Calculated properties

Formula & Space group & System & observed & Method & Remark & Result \\
\hline
PtSSe & P-3m1 & sheet, 1 layer & - & HSE06+D3(BJ) & doubtful: this k-mesh is coarse for a metal & ionization potential 6.95 eV \\
Pb2Cl5F & I4mm, #107 & - & - & DFT (PBEsol) & - & enthalpy of formation -1.02 eV atom⁻¹ \\
Sr2TeI2 & C2/m, #12 & - & - & rev-vdW-DF2 & - & theoretical electronic band gap 2.70 eV \\
(001) AuPtNb surface & Cmcm, #63 & 4.6 Å thick & - & SevenNet-l3i5 (machine-learned potential) & - & surface energy σ 1.22 J/m² \\
ordered AlP0.5Sb0.5 & I-42d, #122 & - & - & r2SCAN meta-GGA & - & cell parameter a 5.828 Å; lattice parameter c 11.57 Å \\
Al3Fe4Si & P4/mmm, #123 & - & - & PET-OMat-S (machine-learned potential) & - & volume 11.5 Å³/atom \\
Ti6O2N & P42/mnm & - & - & r2SCAN meta-GGA & - & enthalpy of formation -1.79 eV atom⁻¹ \\
CuAgYCa & F-43m, #216 & neutral Ag-on-Ca antisite defect, 32-atom supercell & - & HSE12 & - & density of states within about 0.4 eV of the Fermi energy 0.580 states/eV per atom \\
LaPd5Ag2 & I4/mmm & (100) surface, 6.2 Å film & - & HSE06 hybrid DFT & - & density of states within about 0.2 eV of the Fermi energy 0.207 states/eV per atom \\
ZnTe & R-3m & sheet, 2 layers & - & mTASK & - & harmonic mean of the directional hole effective masses 0.264 mₑ \\
vanadium(V) oxide & P-1, #2 & - & V2O5 (Pmmn): band gap 2.3 eV & HSE06 hybrid DFT & doubtful: it relaxed to a cell whose proportions differ from the given one's by over 8% & theoretical electronic band gap 3.57 eV \\
FeCrCu4Si2Se8 & Amm2, #38 & - & - & r2SCAN meta-GGA & doubtful & maximum local spin moment 3.801 μ_B \\